According to r²SCAN, orthorhombic FeTaO4 (space group Cmcm) has an E_f of -2.33 eV per atom.
According to GGA-PBE, monoclinic In3AlAs2Sb2 (space group Cm) has an a of 7.701 Å, a b lattice parameter of 4.456 Å, a c lattice constant of 14.75 Å, a theoretical density of 5.099 g/cm^3, a mean nearest-neighbor separation of 2.664 Å and an average distance d_avg from Al to the 4 nearest atoms of 2.654 Å.